First-principles data

At the r2SCAN with HSE06 band edges level, a Ge-on-Sn substitution in half-Heusler TaCoSn (growth conditions most conducive to defect formation) shows a ΔE_f(q = 0) with the Fermi energy at the VBM of 0.24 eV.
At the r2SCAN with HSE06 band edges level, N on O's site in CsNa8B21O36 [I-4] (site 8g at 0.07 0.2 0.53, in the growth that favours it most) shows a ΔE_f(q = +2) with the Fermi energy at the VBM of 2.66 eV, a ΔE_f(q = +1) with the Fermi energy at the VBM of 2.27 eV, a ΔE_f(q = 0) with the Fermi energy at the VBM of 2.65 eV and a ΔE_f(q = -1) with the Fermi energy at the VBM of 5.36 eV.
At the r2SCAN with HSE06 band edges level, a N-on-O substitution in YAB (YAB) [R32, no. 155] (9e position (0.41, 0, 0.5), grown under conditions most conducive to this defect) (remark: further charges may be stable) shows a ΔE_f(q = 0) with the Fermi energy at the VBM of 2.87 eV and a ΔE_f(q = -1) with the Fermi energy at the VBM of 5.72 eV.
At the r2SCAN with HSE06 band edges level, an Al-on-Mg substitution in olivine-type Mg2GeSe4 (Wyckoff 4a (0, 0, 0), at the chemical potential limit that most favors the defect) shows a ΔE_f(q = +1) with the Fermi energy at the VBM of -0.89 eV and a ΔE_f(q = -1) with the Fermi energy at the VBM of 3.52 eV.
According to r2SCAN with HSE06 band edges, interstitial O in Cd3(AsO4)2 [P21/c] (in the growth that favours it most) has a ΔE_f(q = +2) with the Fermi energy at the VBM of 0.98 eV, a ΔE_f(q = +1) with the Fermi energy at the VBM of 1.49 eV, a ΔE_f(q = 0) with the Fermi energy at the VBM of 2.55 eV, a ΔE_f(q = -1) with the Fermi energy at the VBM of 4.72 eV and a ΔE_f(q = -2) with the Fermi energy at the VBM of 7.12 eV.
According to r2SCAN with HSE06 band edges, a N-on-O substitution in rhombohedral B6 Ba7 O18 Zr1 [R-3, no. 148] (18f (0.04, 0.15, 0.38), growth conditions giving the lowest defect formation energy) has a ΔE_f(q = +1) with the Fermi energy at the VBM of 1.59 eV, a ΔE_f(q = 0) with the Fermi energy at the VBM of 2.32 eV and a ΔE_f(q = -1) with the Fermi energy at the VBM of 4.45 eV.
According to r2SCAN+rVV10 with HSE06 band edges, an O vacancy defect in orthorhombic arsenic dioxide [Pnma, no. 62] (4c site at fractional coordinates (0.41, 0.25, 0.44), growth optimized for forming this defect) (remark: further charges may be stable; From another starting structure this defect rearranged the whole cell, so a lower form exists, its energies are upper limits, and its levels may be wrong) has a ΔE_f(q = 0) with the Fermi energy at the VBM of 0.33 eV.
According to r2SCAN+rVV10 with HSE06 band edges, a H interstitial defect in hexagonal cesium cadmium bromide (growth conditions most conducive to defect formation) has a ΔE_f(q = +1) with the Fermi energy at the VBM of -0.18 eV, a ΔE_f(q = 0) with the Fermi energy at the VBM of 2.92 eV and a ΔE_f(q = -1) with the Fermi energy at the VBM of 5.07 eV.